Relaxed structures from a DFT study of a Si vacancy near the interface of HfSiO4 on Si(001)

They can include metastable forms and reference structures, such as a clean host or a free molecule. Learned potentials proposed many of the starting structures, and made any amorphous part.

A periodic cell (H4Hf19O88Si122, charge +2), relaxed in r2SCAN:
233
Lattice="10.8885 0 0 0 10.8885 0 -1.2979 0.0441 32.6726" pbc="T T T"
O 1.211 3.953 0.104
O 3.611 6.838 0.107
O 9.258 1.45 0.174
Si 4.838 5.784 0.439
Si 0.256 5.244 0.463
Si 5.621 10.254 0.453
Si 8.107 2.52 0.637
Si 7.441 8.67 0.641
Si 10.364 0.364 0.701
Si 2.551 7.943 0.724
Si 2.293 2.899 0.766
Si 9.331 4.204 1.748
Si 6.483 1.259 1.778
Si 6.459 6.892 1.812
Si 3.856 4.172 1.923
Si 3.839 9.544 1.876
Si 9.194 9.594 1.903
Si 1.05 1.433 2.068
Si 1.107 6.751 2.075
Si 7.897 5.513 3.113
Si 5.207 2.712 3.172
Si 10.57 8.202 3.24
Si 2.474 0.021 3.258
Si 7.864 0.056 3.296
Si 10.585 2.872 3.309
Si 5.127 8.169 3.304
Si 2.515 5.458 3.397
Si 6.575 4.111 4.531
Si 3.821 1.413 4.599
Si 9.23 1.452 4.628
Si 9.204 6.844 4.587
Si 1.086 9.551 4.601
Si 6.505 9.562 4.636
Si 1.093 4.13 4.701
Si 3.831 6.843 4.73
Si 5.163 0.065 5.992
Si 10.615 0.061 5.955
Si 2.461 2.747 6.007
Si 7.889 2.797 5.996
Si 5.226 5.445 5.989
Si 10.598 5.525 5.984
Si 2.44 8.232 6.019
Si 7.87 8.2 5.98
Si 9.24 9.58 7.31
Si 1.094 1.393 7.355
Si 6.531 1.422 7.356
Si 3.846 4.092 7.362
Si 9.259 4.154 7.355
Si 6.535 6.84 7.372
Si 1.079 6.867 7.353
Si 3.814 9.596 7.37
Si 7.871 0.028 8.706
Si 2.462 0.07 8.745
Si -0.261 2.785 8.707
Si 2.488 5.51 8.681
Si 7.901 5.502 8.736
Si -0.289 8.241 8.684
Si 5.18 8.231 8.741
Si 5.186 2.747 8.777
Si 9.228 1.409 10.024
Si 1.151 4.146 10.036
Si 1.076 9.585 10.038
Si 6.526 4.168 10.117
Si 3.815 6.869 10.092
Si 9.25 6.898 10.057
Si 3.857 1.348 10.165
Si 6.53 9.579 10.151
Si -0.256 5.521 11.345
Si -0.275 0.084 11.369
Si 7.859 2.73 11.426
Si 2.554 2.852 11.437
Si 2.401 8.222 11.415
Si 5.208 5.58 11.514
Si 7.928 8.229 11.497
Si 5.139 10.822 11.644
Si 1.173 1.416 12.626
Si 9.353 4.067 12.622
Si 1.067 6.839 12.752
Si 9.296 9.637 12.784
Si 6.46 1.472 12.911
Si 3.888 4.217 12.88
Si 6.684 6.812 12.925
Si 3.685 9.371 13.012
Si -0.077 2.862 13.941
Si 2.411 0.121 14.083
Si 8.042 5.321 14.078
Si -0.23 8.278 14.135
Si 7.98 0.155 14.156
Si 2.56 5.691 14.165
Si 5.213 2.934 14.389
Si 3.766 7.669 14.907
Si 6.077 7.636 15.108
Si 9.373 1.644 15.262
Si 9.259 6.851 15.309
Si 1.165 4.215 15.401
Si 3.662 1.52 15.508
Si 1.051 9.738 15.487
Si 6.579 9.856 15.572
Si 6.724 4.285 15.771
Si -0.226 0.365 16.649
Si -0.452 5.397 16.642
Si 2.715 8.735 16.791
Si 4.899 0.055 16.859
Si 8.432 3.058 16.857
Si 2.003 2.558 16.952
Si 6.316 6.286 17.17
O 9.491 4.245 17.303
O 0.857 1.412 17.385
O 3.883 9.764 17.494
H 9.819 10.54 17.628
O 0.455 6.23 17.658
H 4.91 6.294 17.658
O 5.362 0.94 18.14
O 8.265 2.053 18.081
O 2.164 8.21 18.232
O 2.416 3.033 18.422
O 7.293 6.714 18.411
Hf 0.597 7.195 19.329
O 3.132 0.649 19.619
Si 4.759 1.023 19.64
O 9.824 8.52 19.676
O -0.352 0.41 19.809
O 9.829 5.853 19.939
Hf 3.184 9.417 19.947
Hf 8.833 1.687 19.971
Hf 1.524 2.1 20.032
O -0.119 3.225 20.114
O 4.174 7.749 20.09
O 7.505 0.329 20.248
O 4.338 5.047 20.237
O 5.076 2.45 20.288
O 1.962 6.283 20.323
Hf 8.13 7.116 20.257
O 1.204 9.168 20.272
O 8.325 3.623 20.411
O 5.175 10.525 20.441
Si -0.317 9.788 20.452
Si 9.722 4.364 20.678
Si 3.538 6.379 20.73
Si 4.231 3.642 21.037
O 2.686 3.194 21.128
O 7.5 8.867 21.106
Si 6.611 10.296 21.382
O 7.023 6.139 21.612
O 1.368 0.923 21.873
O 3.138 9.744 22.04
O -0.678 9.854 22.023
O 9.316 1.623 22.083
O 9.984 4.702 22.246
O 9.261 7.298 22.223
O 3.635 6.567 22.309
O 4.881 3.892 22.527
O 6.923 0.498 22.601
O 5.735 9.209 22.567
Si 2.645 0.282 22.72
O 3.818 1.335 22.909
Si 8.002 1.609 23.103
Hf 7.355 7.955 23.116
Si 9.671 6.017 23.15
Hf -0.211 0.325 23.299
O 7.321 3.053 23.348
Hf 4.154 8.164 23.348
Hf 6.559 4.985 23.362
O 5.76 6.937 23.881
O 8.268 5.879 23.997
O 2.103 7.979 24.013
O 0.05 6.21 24.104
O 1.826 10.875 24.095
Hf 4.547 2.66 24.208
O 8.891 0.935 24.325
O 7.882 9.085 24.577
Si 1.346 6.799 24.85
O -0.246 9.971 24.94
O 5.66 1.279 25.004
O 5.627 4.353 25.169
O 2.428 5.629 25.183
O 3.98 9.192 25.174
O 2.998 3.085 25.345
Hf 1.74 9.402 25.731
Hf 8.845 10.257 25.782
Si 2.514 4.374 26.207
O 0.962 7.644 26.179
Si 5.904 1.071 26.568
Si 4.523 9.253 26.706
O 7.436 0.628 26.89
O 9.817 1.14 26.927
O 1.055 4.273 26.93
O 5.653 8.156 27.084
O 5.037 10.723 27.089
Hf 5.704 4.402 27.227
O 1.186 10.599 27.214
O 5.648 2.471 27.299
O 3.579 4.599 27.443
O 8.957 9.112 27.389
O 3.151 9.077 27.533
O 7.615 4.719 27.738
Si 0.194 0.759 27.804
O 1.122 1.998 28.381
Si 5.79 7.635 28.641
Hf 8.39 1.083 28.653
O 5.171 6.13 28.657
Hf 0.592 4.083 28.774
O 9.562 3.202 28.866
Si 8.459 8.867 28.898
Si 8.642 4.595 28.984
O 7.372 7.656 29.024
O 3.524 0.823 29.067
O -0.927 5.606 29.068
O -0.607 0.296 29.175
O 7.831 10.252 29.442
O 5.248 3.791 29.546
Si 2.295 1.681 29.57
O 1.616 5.708 29.644
O 4.894 8.553 29.607
Hf 3.671 5.03 29.702
Hf 3.336 9.761 29.669
O 7.176 2.057 29.791
O -1.097 8.503 29.82
O 2.397 3.294 29.886
O 1.596 8.765 29.928
O 7.724 4.539 30.331
Si 6.551 3.386 30.427
Hf 0.172 7.012 30.383
O 1.555 0.668 30.611
Hf 0.176 10.1 30.732
O 3.973 5.384 31.6
O 3.83 10.253 31.584
O -0.947 6.108 31.734
H 6.575 8.307 31.949
O 6.118 3.192 31.969
O 0.403 8.429 32.066
O -1.038 10.796 32.066
H 1.695 2.235 32.348

A periodic cell (H4Hf19O88Si122, charge +2), relaxed in r2SCAN:
233
Lattice="10.8885 0 0 0 10.8885 0 -1.2979 0.0441 32.6726" pbc="T T T"
O 1.244 3.93 0.081
O 3.65 6.828 0.11
O 9.282 1.428 0.161
Si 0.288 5.22 0.449
Si 4.869 5.766 0.436
Si 5.652 10.238 0.434
Si 8.136 2.502 0.63
Si 7.466 8.645 0.624
Si 10.386 0.345 0.699
Si 2.58 7.928 0.716
Si 2.32 2.874 0.75
Si 9.368 4.178 1.735
Si 6.513 1.231 1.758
Si 6.495 6.868 1.809
Si 3.885 4.144 1.906
Si 3.871 9.531 1.856
Si 9.22 9.563 1.887
Si 1.08 1.411 2.06
Si 1.141 6.722 2.056
Si 5.233 2.677 3.149
Si 7.943 5.486 3.1
Si 10.6 8.169 3.217
Si 2.509 10.887 3.242
Si 7.888 0.025 3.275
Si 10.617 2.849 3.295
Si 5.155 8.156 3.282
Si 2.541 5.424 3.38
Si 6.604 4.079 4.495
Si 3.856 1.384 4.589
Si 9.259 1.417 4.596
Si 9.257 6.809 4.579
Si 1.117 9.517 4.569
Si 6.539 9.533 4.622
Si 1.127 4.098 4.692
Si 3.856 6.823 4.695
Si -0.235 0.03 5.91
Si 5.257 5.424 5.932
Si 5.193 0.024 5.979
Si 2.494 2.714 5.991
Si 7.925 2.764 5.955
Si -0.236 5.489 5.99
Si 2.461 8.197 5.991
Si 7.905 8.157 5.951
Si 1.118 1.349 7.326
Si 6.559 1.405 7.319
Si 3.876 4.101 7.309
Si 9.29 4.107 7.327
Si 6.573 6.791 7.331
Si 3.828 9.548 7.347
Si 9.289 9.534 7.261
Si 1.15 6.82 7.375
Si 7.952 10.899 8.624
Si 2.474 0.018 8.711
Si -0.228 2.74 8.673
Si 5.212 2.774 8.693
Si 7.919 5.438 8.702
Si 2.577 5.47 8.728
Si 5.19 8.148 8.686
Si -0.241 8.217 8.658
Si 9.283 1.349 10.003
Si 3.846 1.421 10.024
Si 1.155 4.114 10.016
Si 9.291 6.812 10.017
Si 6.525 9.565 9.999
Si 6.58 4.098 10.11
Si 1.122 9.511 10.052
Si 3.977 6.793 10.195
Si 8.05 8.342 11.25
Si 5.202 0.064 11.368
Si 7.901 2.646 11.39
Si 2.545 2.813 11.39
Si -0.224 5.468 11.361
Si 2.461 8.132 11.428
Si -0.245 10.9 11.366
Si 5.451 5.493 11.679
Si 1.129 1.421 12.629
Si 9.229 4.111 12.617
Si 3.823 9.584 12.663
Si 6.497 1.36 12.834
Si 3.892 4.151 12.844
Si 1.075 6.797 12.805
Si 9.256 9.579 12.801
Si 7.61 5.393 13.775
Si 2.425 0.034 14.05
Si -0.247 2.778 13.966
Si -0.355 8.133 14.131
Si 5.13 2.718 14.236
Si 2.459 5.469 14.187
Si 5.036 8.395 14.234
Si 7.835 10.864 14.19
Si 8.896 6.787 15.217
Si 9.289 1.442 15.284
Si 1.032 4.076 15.436
Si 1.087 9.54 15.378
Si 3.634 1.41 15.513
Si 6.568 4.096 15.495
Si 3.83 6.877 15.508
Si 6.514 9.513 15.681
Si -0.613 5.353 16.486
Si -0.171 0.182 16.598
Si 5.577 5.864 16.682
Si 8.335 2.974 16.776
Si 2.695 8.559 16.81
Si 4.854 10.821 16.827
Si 1.967 2.459 16.908
Si 7.282 7.523 16.857
O 9.328 4.221 17.196
O 0.873 1.26 17.312
O 0.083 6.384 17.518
O 3.804 9.667 17.461
H 9.946 10.325 17.618
O 5.334 0.812 18.117
O 8.158 2.069 18.08
H 5.177 5.477 18.056
O 2.032 8.201 18.24
O 2.323 2.976 18.385
O 7.644 7.501 18.442
Hf 0.514 7.193 19.254
O 3.115 0.643 19.608
Si 4.748 1.002 19.617
O -0.353 0.451 19.828
O 9.862 8.575 19.756
Hf 8.797 1.721 19.964
Hf 1.488 2.106 20.04
O 9.792 5.881 19.973
O 4.114 7.731 20.006
Hf 3.163 9.429 19.975
O -0.146 3.26 20.139
O 5.052 2.454 20.224
O 4.303 5.048 20.224
O 1.904 6.239 20.205
O 7.456 0.393 20.291
O 1.22 9.198 20.315
O 8.294 3.642 20.429
Hf 8.206 7.276 20.36
Si -0.275 9.843 20.506
O 5.154 10.536 20.48
Si 9.685 4.393 20.708
Si 3.464 6.375 20.667
Si 4.22 3.636 21.011
O 2.676 3.191 21.114
O 7.554 8.978 21.25
Si 6.583 10.353 21.443
O 7.022 6.212 21.632
O 1.366 0.944 21.893
O 9.297 1.646 22.088
O 3.125 9.758 22.062
O -0.652 9.901 22.069
O 3.542 6.614 22.243
O 9.928 4.737 22.279
O 9.265 7.359 22.312
O 4.883 3.894 22.496
O 5.695 9.229 22.599
Si 2.643 0.302 22.739
O 6.888 0.55 22.655
O 3.821 1.35 22.91
Si 7.996 1.651 23.12
Si 9.642 6.044 23.205
Hf 7.315 7.994 23.189
Hf -0.208 0.379 23.334
Hf 6.544 5.018 23.328
Hf 4.105 8.161 23.341
O 7.32 3.097 23.357
O 5.699 6.939 23.877
O 8.227 5.92 24.037
O 2.062 7.989 24.028
O 1.828 10.905 24.119
Hf 4.558 2.681 24.202
O 0.023 6.194 24.165
O 8.888 0.982 24.346
O 7.819 9.131 24.646
Si 1.323 6.809 24.882
O 5.665 1.307 25.013
O -0.255 10.004 24.957
O 5.618 4.374 25.158
O 2.425 5.653 25.199
O 3.957 9.198 25.17
O 3.002 3.106 25.331
Hf 1.733 9.415 25.743
Hf 8.84 10.302 25.804
Si 2.518 4.385 26.207
O 0.95 7.661 26.208
Si 5.9 1.093 26.577
Si 4.524 9.26 26.692
O 7.434 0.666 26.914
O -1.066 1.159 26.946
O 1.06 4.274 26.931
O 5.652 8.159 27.068
O 5.046 10.727 27.075
Hf 5.709 4.418 27.21
O 1.184 10.601 27.238
O 5.625 2.49 27.306
O 3.583 4.607 27.443
O 8.968 9.153 27.405
O 3.156 9.089 27.53
O 7.623 4.716 27.732
Si 0.197 0.768 27.821
O 1.133 2.005 28.387
O 5.185 6.134 28.645
Si 5.797 7.642 28.626
Hf 8.396 1.093 28.675
Hf 0.599 4.085 28.777
O 9.568 3.207 28.878
Si 8.464 8.883 28.909
Si 8.647 4.601 28.98
O 7.379 7.669 29.01
O 3.545 0.833 29.055
O -0.92 5.612 29.056
O -0.601 0.309 29.194
O 7.834 10.262 29.466
Si 2.316 1.686 29.565
O 5.253 3.799 29.555
O 1.624 5.708 29.643
O 4.901 8.557 29.593
Hf 3.683 5.035 29.696
Hf 3.345 9.768 29.654
O 7.179 2.069 29.801
O -1.091 8.508 29.825
O 2.41 3.298 29.888
O 1.609 8.76 29.916
O 7.729 4.554 30.328
Si 6.557 3.401 30.432
Hf 0.18 7.01 30.372
O 1.584 0.654 30.597
Hf 0.199 10.091 30.726
O 3.999 5.379 31.594
O 3.855 10.251 31.569
O -0.926 6.09 31.724
H 6.601 8.261 31.939
O 6.14 3.198 31.977
O 0.432 8.411 32.058
O -1.005 10.776 32.072
H 1.723 2.203 32.338

A periodic cell (H4Hf19O88Si122, charge -1, net moment 1 μB), relaxed in r2SCAN:
233
Lattice="10.8885 0 0 0 10.8885 0 -1.2979 0.0441 32.6726" pbc="T T T"
O 1.19 3.88 0.044
O 9.232 1.364 0.119
O 3.575 6.754 0.063
Si 0.244 5.171 0.444
Si 4.814 5.718 0.438
Si 5.622 10.187 0.436
Si 8.098 2.439 0.624
Si 7.417 8.578 0.61
Si 10.341 0.286 0.673
Si 2.261 2.822 0.731
Si 2.543 7.872 0.719
Si 9.321 4.117 1.723
Si 6.475 1.173 1.753
Si 6.44 6.804 1.79
Si 3.837 9.466 1.845
Si 3.834 4.079 1.884
Si 9.182 9.498 1.857
Si 1.029 1.347 2.032
Si 1.095 6.666 2.048
Si 5.175 2.609 3.136
Si 7.872 5.41 3.081
Si 10.54 8.1 3.209
Si 2.449 10.811 3.219
Si 10.566 2.773 3.279
Si 5.105 8.07 3.27
Si 7.845 10.836 3.261
Si 2.493 5.354 3.363
Si 6.547 4 4.489
Si 3.794 1.304 4.563
Si 9.213 1.342 4.587
Si 9.175 6.739 4.553
Si 1.065 9.444 4.56
Si 6.485 9.446 4.594
Si 1.073 4.028 4.666
Si 3.805 6.739 4.688
Si 7.861 2.676 5.942
Si 5.194 5.331 5.935
Si 10.563 5.405 5.941
Si 7.837 8.084 5.946
Si 5.128 10.812 5.934
Si 10.593 10.833 5.909
Si 2.427 2.628 5.963
Si 2.4 8.102 5.976
Si 1.061 1.274 7.317
Si 6.509 1.271 7.273
Si 3.805 3.986 7.3
Si 9.234 4.023 7.31
Si 1.026 6.745 7.316
Si 6.509 6.706 7.326
Si 3.772 9.462 7.325
Si 9.22 9.461 7.266
Si 5.152 2.588 8.637
Si 2.416 5.365 8.626
Si 7.867 10.806 8.647
Si -0.301 2.646 8.672
Si 7.879 5.361 8.682
Si 5.132 8.075 8.675
Si 10.542 8.104 8.655
Si 2.405 10.807 8.685
Si 3.821 1.236 10.03
Si 9.208 1.279 10.031
Si 6.522 3.936 9.973
Si 1.084 4.009 10.019
Si 3.74 6.717 10.019
Si 9.201 6.752 10.05
Si 6.53 9.431 10.032
Si 1 9.459 10.012
Si 2.489 2.64 11.342
Si 5.141 5.284 11.262
Si 2.34 8.094 11.349
Si 7.843 2.612 11.408
Si -0.297 5.389 11.358
Si 5.155 10.739 11.415
Si -0.342 10.807 11.402
Si 7.837 8.074 11.459
Si 1.126 1.275 12.648
Si 3.829 4.006 12.722
Si 9.238 4.022 12.696
Si 6.41 6.611 12.68
Si 3.772 9.333 12.734
Si 6.467 1.25 12.801
Si 1.04 6.722 12.762
Si 9.209 9.458 12.841
Si -0.124 2.753 13.94
Si 4.503 7.338 13.871
Si 7.809 5.334 14.047
Si 2.68 5.592 14.015
Si 2.49 10.82 14.012
Si 5.162 2.667 14.168
Si -0.289 8.098 14.198
Si 7.847 10.848 14.206
Si 9.409 1.383 15.242
Si 1.184 4.171 15.346
Si 8.992 6.812 15.426
Si 3.672 1.375 15.474
Si 1.289 9.436 15.452
Si 6.627 3.931 15.555
Si 5.169 7.918 15.975
Si 6.676 9.828 16.034
H 5.758 4.79 16.42
Si -0.474 5.337 16.528
Si -0.03 0.132 16.57
Si 8.457 2.907 16.743
Si 2.015 2.501 16.835
Si 7.343 7.776 16.928
Si 3.093 8.665 16.926
Si 4.952 0.165 16.989
O 9.475 4.146 17.173
O 0.935 1.292 17.282
O 0.295 6.258 17.64
H 10.09 10.328 17.635
O 3.843 9.987 17.801
O 8.275 2.05 18.092
O 5.299 1.198 18.219
O 2.349 3.012 18.348
O 2.341 8.15 18.3
O 7.557 7.433 18.516
Hf 0.657 7.281 19.229
Si 4.774 1.187 19.734
O 9.932 8.63 19.74
O -0.3 0.559 19.832
O 3.159 0.815 19.815
Hf 3.258 9.548 19.91
Hf 8.86 1.816 19.956
Hf 1.539 2.225 20.013
O 9.854 5.975 20.01
O -0.117 3.351 20.162
O 1.294 9.351 20.191
O 7.554 0.457 20.314
O 4.346 5.186 20.301
O 1.93 6.356 20.345
O 4.171 7.871 20.327
O 5.125 2.593 20.413
O 8.33 3.733 20.439
Hf 8.272 7.332 20.358
Si -0.214 9.933 20.452
O 5.231 10.658 20.479
Si 9.721 4.484 20.721
Si 3.482 6.469 20.819
O 2.686 3.342 21.124
Si 4.232 3.778 21.091
O 7.609 9.045 21.249
Si 6.652 10.434 21.431
O 7.083 6.281 21.677
O 1.373 1.082 21.944
O -0.562 9.969 22.029
O 9.342 1.736 22.13
O 3.148 9.875 22.084
O 9.941 4.81 22.304
O 3.524 6.583 22.413
O 9.303 7.445 22.37
O 4.87 4.033 22.59
O 5.747 9.316 22.59
Si 2.662 0.413 22.744
O 6.933 0.621 22.661
O 3.837 1.466 22.941
Si 8.023 1.73 23.136
Si 9.665 6.113 23.235
Hf 7.341 8.076 23.177
Hf -0.181 0.457 23.305
Hf 4.113 8.265 23.28
O 7.309 3.159 23.386
Hf 6.57 5.123 23.355
O 5.73 7.031 23.87
O 2.069 8.063 24.033
O 1.858 0.103 24.135
O 8.264 5.975 24.086
Hf 4.615 2.753 24.233
O 0.055 6.232 24.192
O 8.906 1.051 24.367
O 7.835 9.195 24.664
Si 1.347 6.874 24.892
O -0.227 10.065 24.945
O 5.693 1.328 25.018
O 3.995 9.238 25.143
O 5.657 4.449 25.215
O 2.441 5.722 25.248
O 3.036 3.17 25.345
Hf 1.754 9.481 25.715
Hf 8.874 10.363 25.79
Si 2.533 4.435 26.224
O 0.96 7.735 26.209
Si 5.918 1.114 26.58
Si 4.549 9.271 26.67
O 7.459 0.722 26.928
O 1.073 4.29 26.946
O -1.039 1.196 26.966
O 5.657 8.149 27.048
O 5.099 10.723 27.076
Hf 5.72 4.436 27.241
O 1.214 10.631 27.246
O 5.593 2.505 27.302
O 8.99 9.208 27.401
O 3.587 4.643 27.47
O 3.179 9.116 27.505
Si 0.218 0.781 27.836
O 7.641 4.698 27.758
O 1.148 2.019 28.403
Si 5.814 7.657 28.612
Hf 8.419 1.096 28.689
O 5.209 6.148 28.666
Hf 0.61 4.088 28.791
O 9.582 3.193 28.918
Si 8.488 8.898 28.896
Si 8.656 4.583 29.011
O 7.401 7.683 28.977
O 3.566 0.851 29.055
O -0.918 5.599 29.065
O -0.578 0.303 29.198
O 7.85 10.264 29.476
Si 2.334 1.692 29.576
O 5.257 3.807 29.552
O 4.925 8.582 29.57
Hf 3.355 9.777 29.648
Hf 3.686 5.045 29.704
O 1.625 5.707 29.65
O 7.17 2.07 29.776
O -1.072 8.498 29.808
O 2.423 3.302 29.904
O 1.632 8.755 29.918
Si 6.547 3.387 30.439
O 7.728 4.536 30.353
Hf 0.177 6.996 30.404
O 1.604 0.642 30.588
Hf 0.216 10.077 30.733
O 3.987 5.356 31.593
O 3.847 10.226 31.555
O -0.947 6.058 31.716
H 6.534 8.209 31.913
O 6.105 3.15 31.965
O -1.036 10.75 32.032
O 0.406 8.39 32.051
H 1.661 2.161 32.31

A periodic cell (H4Hf19O88Si122, charge -2), relaxed in r2SCAN:
233
Lattice="10.8885 0 0 0 10.8885 0 -1.2979 0.0441 32.6726" pbc="T T T"
O 1.205 3.888 0.041
O 9.246 1.37 0.112
O 3.585 6.761 0.055
Si 0.252 5.174 0.449
Si 4.823 5.724 0.436
Si 5.629 10.189 0.416
Si 8.109 2.442 0.624
Si 7.429 8.586 0.606
Si 10.353 0.293 0.675
Si 2.274 2.831 0.733
Si 2.552 7.877 0.715
Si 6.484 1.175 1.749
Si 9.332 4.12 1.727
Si 6.453 6.81 1.786
Si 3.849 9.474 1.836
Si 3.847 4.087 1.887
Si 9.193 9.506 1.86
Si 1.042 1.354 2.034
Si 1.106 6.674 2.048
Si 5.19 2.615 3.138
Si 7.886 5.419 3.084
Si 10.553 8.109 3.214
Si 2.465 10.82 3.218
Si 10.581 2.78 3.284
Si 5.119 8.081 3.264
Si 7.856 10.844 3.263
Si 2.508 5.364 3.365
Si 6.564 4.008 4.494
Si 3.809 1.311 4.569
Si 9.226 1.35 4.592
Si 9.19 6.746 4.561
Si 1.082 9.454 4.565
Si 6.499 9.453 4.599
Si 1.089 4.037 4.672
Si 3.822 6.751 4.688
Si 7.878 2.685 5.948
Si 5.21 5.346 5.938
Si 10.58 5.413 5.949
Si 5.144 10.821 5.941
Si 10.611 10.844 5.914
Si 2.444 2.637 5.97
Si 2.422 8.112 5.982
Si 7.854 8.092 5.952
Si 1.08 1.282 7.328
Si 6.527 1.28 7.28
Si 3.822 4.003 7.304
Si 9.252 4.03 7.322
Si 6.529 6.714 7.336
Si 1.053 6.75 7.323
Si 3.791 9.472 7.336
Si 9.239 9.469 7.273
Si 5.171 2.603 8.638
Si 2.439 5.375 8.637
Si -0.28 2.655 8.685
Si 7.9 5.37 8.691
Si -0.321 8.113 8.655
Si 5.15 8.079 8.684
Si 2.426 10.819 8.695
Si 7.885 10.814 8.653
Si 3.844 1.254 10.035
Si 9.225 1.286 10.04
Si 6.539 3.945 9.983
Si 1.108 4.02 10.037
Si 3.762 6.723 10.04
Si 6.55 9.441 10.041
Si 1.024 9.464 10.022
Si 9.227 6.765 10.053
Si 5.164 5.295 11.283
Si 7.861 2.621 11.413
Si 2.515 2.652 11.362
Si -0.269 5.407 11.374
Si 2.366 8.101 11.365
Si -0.319 10.812 11.404
Si 5.174 10.765 11.413
Si 7.873 8.085 11.459
Si 1.15 1.271 12.656
Si 9.26 4.029 12.7
Si 6.452 6.63 12.68
Si 3.797 9.363 12.732
Si 6.491 1.258 12.812
Si 3.845 4.026 12.755
Si 1.079 6.728 12.791
Si 9.239 9.466 12.852
Si 4.527 7.353 13.837
Si -0.108 2.748 13.94
Si 7.835 5.344 14.044
Si 2.499 10.813 14.025
Si 2.711 5.612 14.067
Si 5.174 2.661 14.184
Si -0.26 8.11 14.216
Si 7.874 10.854 14.215
Si 9.431 1.395 15.251
Si 1.195 4.151 15.342
Si 9.023 6.809 15.431
Si 3.679 1.355 15.488
Si 6.64 3.944 15.549
Si 1.316 9.433 15.501
Si 5.186 7.907 15.95
Si 6.692 9.817 16.017
H 5.775 4.805 16.415
Si -0.452 5.324 16.526
Si -0.012 0.146 16.593
Si 8.463 2.923 16.734
Si 2.024 2.497 16.835
Si 7.35 7.768 16.897
Si 3.121 8.587 16.948
Si 4.957 0.117 16.981
O 9.48 4.154 17.195
O 0.947 1.296 17.357
O 0.321 6.253 17.643
H 10.086 10.335 17.636
O 3.876 9.928 17.829
O 8.255 2.062 18.082
O 5.289 1.17 18.207
O 2.373 3.032 18.343
O 2.44 8.072 18.384
O 7.539 7.438 18.501
Hf 0.651 7.284 19.225
Si 4.745 1.174 19.709
O 9.92 8.628 19.724
O -0.334 0.567 19.823
O 3.13 0.792 19.797
Hf 8.826 1.823 19.94
Hf 3.25 9.533 19.917
Hf 1.504 2.204 19.953
O 9.832 5.977 19.986
O -0.141 3.349 20.136
O 1.275 9.375 20.139
O 7.518 0.465 20.306
O 4.261 5.2 20.335
Hf 8.258 7.337 20.331
O 5.086 2.59 20.377
O 8.307 3.738 20.434
O 1.83 6.348 20.437
Si -0.235 9.939 20.429
O 5.201 10.65 20.473
Si 9.703 4.487 20.698
O 4.059 7.878 20.666
Si 3.362 6.408 20.958
O 2.645 3.309 21.103
Si 4.186 3.756 21.076
O 7.588 9.049 21.229
Si 6.624 10.433 21.425
O 7.069 6.275 21.645
O 1.337 1.098 21.934
O -0.57 9.964 22.009
O 9.319 1.735 22.121
O 3.102 9.91 22.085
O 9.926 4.815 22.282
O 9.278 7.449 22.357
O 4.86 4.005 22.563
O 3.409 6.426 22.556
O 5.73 9.325 22.58
Si 2.626 0.443 22.74
O 6.911 0.625 22.653
O 3.809 1.486 22.937
Si 8 1.732 23.126
Si 9.64 6.114 23.215
Hf 7.309 8.083 23.153
Hf 4.053 8.228 23.177
Hf -0.207 0.462 23.283
Hf 6.55 5.125 23.312
O 7.294 3.164 23.373
O 5.694 7.022 23.801
O 2.021 8.077 23.994
O 1.827 0.137 24.136
O 8.237 5.968 24.064
Hf 4.599 2.765 24.223
O 0.027 6.226 24.179
O 8.88 1.052 24.359
O 7.812 9.181 24.658
Si 1.319 6.883 24.866
O -0.251 10.065 24.923
O 5.693 1.344 24.995
O 3.979 9.202 25.078
O 5.643 4.456 25.201
O 3.018 3.187 25.335
O 2.412 5.741 25.256
Hf 1.744 9.487 25.683
Hf 8.856 10.358 25.77
Si 2.515 4.448 26.217
O 0.933 7.751 26.179
Si 5.904 1.109 26.556
Si 4.535 9.249 26.604
O 7.442 0.72 26.92
O 1.059 4.291 26.946
O -1.054 1.194 26.957
O 5.641 8.13 27.008
O 5.086 10.704 27.014
Hf 5.706 4.428 27.222
O 1.201 10.63 27.224
O 5.567 2.495 27.287
O 8.986 9.216 27.392
O 3.575 4.647 27.462
O 3.17 9.113 27.454
O 7.63 4.684 27.744
Si 0.206 0.776 27.822
O 1.136 2.014 28.392
O 5.207 6.141 28.648
Si 5.805 7.651 28.574
Hf 8.409 1.089 28.677
Hf 0.601 4.084 28.789
O 9.572 3.187 28.909
O 7.391 7.683 28.944
Si 8.482 8.896 28.884
O 3.557 0.847 29.026
Si 8.645 4.576 28.997
O -0.929 5.593 29.056
O -0.585 0.296 29.188
O 5.248 3.801 29.548
O 4.918 8.58 29.531
O 7.841 10.259 29.47
Si 2.328 1.688 29.558
O 1.616 5.702 29.648
Hf 3.352 9.775 29.621
Hf 3.683 5.042 29.698
O 7.162 2.067 29.763
O -1.082 8.493 29.801
O 2.42 3.297 29.889
O 1.629 8.758 29.894
O 7.719 4.535 30.339
Si 6.542 3.383 30.433
Hf 0.168 6.993 30.402
O 1.604 0.641 30.574
Hf 0.214 10.076 30.725
O 3.855 10.221 31.528
O 3.986 5.359 31.584
O -0.949 6.057 31.714
H 6.552 8.216 31.91
O 6.112 3.147 31.961
O 0.416 8.387 32.037
O -1.027 10.751 32.029
H 1.671 2.172 32.308
